{"compound": "HfWN2", "space_group": "P-6m2, hexagonal", "system": "(11-20) surface, t_film = 8.8 Å", "method": "revPBE", "work function [eV]": 3.74}
{"compound": "Si2CGe", "space_group": "R3m, rhombohedral", "system": "(11-20) surface, t_film = 7.1 Å", "method": "revPBE+D3(BJ)", "work function [eV]": 4.74}
{"compound": "B20 MnSi", "system": "(001) surface, t_film = 9.1 Å", "method": "LDA", "work function [eV]": 4.29}
{"compound": "InAs", "system": "(001)-oriented film, thickness of about 14 Å, with substitution of the outermost As by Bi", "method": "PBE", "work function [eV]": 4.42}
{"compound": "Sn4As3", "space_group": "R-3m, rhombohedral", "system": "(10-11) surface, t_film = 3.6 Å", "method": "LDA", "work function [eV]": 4.63}
{"compound": "MgAl2", "space_group": "P-3m1, trigonal", "system": "(0001) surface, t_film = 14.3 Å", "method": "LDA", "work function [eV]": 4.05}
{"compound": "rock-salt ZrN", "space_group": "Fm-3m, cubic", "system": "(001) surface, t_film = 6.8 Å", "method": "PBEsol", "work function [eV]": 2.37, "measured": "ZrN (Fm-3m): work function 3.9 eV"}
{"compound": "VTaC2", "space_group": "R-3m, rhombohedral", "system": "(10-10) surface, t_film = 4.4 Å", "method": "LDA", "work function [eV]": 4.75}
{"compound": "NiSi", "space_group": "Pmmn", "system": "(010) surface, 4.9 Å film", "method": "BLYP", "work function [eV]": 3.97, "measured": "NiSi (Pnma): work function 4.82 eV"}
{"compound": "AuAg3", "space_group": "C2/m, monoclinic", "system": "(001) surface, t_film = 4.9 Å", "method": "LDA", "work function [eV]": 5.17}
{"compound": "LiPt", "space_group": "P-6m2", "system": "(11-20) surface, 5.5 Å film", "method": "LDA", "work function [eV]": 4.07}
{"compound": "SiC", "space_group": "P3m1, trigonal", "system": "(11-20) surface, t_film = 7.7 Å", "method": "PBEsol", "work function [eV]": 4.90, "measured": "SiC (4H, P63mc): work function 4.5 eV"}
{"compound": "In2AsBi", "system": "point defect Se(As) in a sheet, 11.1% Se-doped", "method": "PBEsol", "remark": "doubtful", "work function [eV]": 4.12}
{"compound": "corundum-type Ti2O3", "system": "(0001) surface, t_film = 9.3 Å", "method": "LDA", "work function [eV]": 2.77, "measured": "Ti2O3 (R-3c): work function 3.9 eV (single crystal, (10-12) face, UHV cleaved)"}
{"compound": "ScBiSb2Se6", "system": "point defect Cd(Sc) in a sheet, 1 out of 4", "method": "PBEsol", "remark": "doubtful", "work function [eV]": 5.84}
{"compound": "L10 FePt", "system": "(110) surface, t_film = 11.4 Å", "method": "PBE", "work function [eV]": 4.91}
{"compound": "NiH", "space_group": "Fm-3m", "system": "(110) surface, 10.5 Å film", "method": "revPBE", "work function [eV]": 3.98}
{"compound": "AuCuSn2", "system": "(010) film, about 11 Å thick ({0001} on the underlying hexagonal axes), with Pb for the outermost Sn", "method": "PBE", "work function [eV]": 4.09}
{"compound": "PtAu", "space_group": "P-6m2", "system": "(11-20) surface, 5.6 Å film", "method": "PBE", "work function [eV]": 5.24}
{"compound": "CrSi2-type TaGe2", "system": "(0001) surface, t_film = 6.8 Å", "method": "rSCAN", "work function [eV]": 4.47}
{"compound": "LiCa2Mg", "space_group": "Fm-3m", "system": "(110) surface, 11.2 Å film", "method": "PBE", "work function [eV]": 2.96}
{"compound": "Ta3NbC2S4", "system": "sheet", "method": "PBEsol", "remark": "doubtful", "work function [eV]": 5.51}
{"compound": "CoAuGeSi", "space_group": "Pmn21", "system": "(100) surface, 3.6 Å film", "method": "RPBE", "work function [eV]": 4.34}
{"compound": "TiSi", "space_group": "Cmmm, orthorhombic", "system": "(010) surface, t_film = 8.2 Å", "method": "PBE", "work function [eV]": 3.58}
{"compound": "Sr3Hg2", "space_group": "P4/mbm, tetragonal", "system": "(100) surface, t_film = 13.7 Å", "method": "revPBE", "work function [eV]": 2.67}
{"compound": "Ni2AlAs", "space_group": "Pmn2_1, orthorhombic", "system": "(100) surface, t_film = 3.5 Å", "method": "PBE", "remark": "doubtful", "work function [eV]": 4.50}
{"compound": "NbSn2Se6", "space_group": "C2/m, monoclinic", "system": "2D sheet, 2 layers thick", "method": "PBE+D3(BJ)", "work function [eV]": 5.39}
{"compound": "HfSi", "system": "(100) film, about 14 Å thick, with Zr for the outermost Hf", "method": "HSE06", "remark": "doubtful: this k-mesh is coarse for a metal", "work function [eV]": 2.52}
{"compound": "AlZr", "space_group": "P-6m2, hexagonal", "system": "(11-20) surface, t_film = 9.2 Å", "method": "vdW-DF", "work function [eV]": 2.76}
{"compound": "hexagonal Pd2Ge", "space_group": "P-62m", "system": "(10-10) surface, 17.3 Å film", "method": "rev-vdW-DF2", "work function [eV]": 4.88}
{"compound": "ordered Ta0.5Nb0.5N", "space_group": "Pmc2_1, orthorhombic", "system": "(010) surface, t_film = 11.5 Å", "method": "PBE", "work function [eV]": 3.87}
{"compound": "ordered NiGe0.5Si0.5", "space_group": "Pmn2_1, orthorhombic", "system": "(010) surface, t_film = 16.0 Å", "method": "PBE", "work function [eV]": 4.64}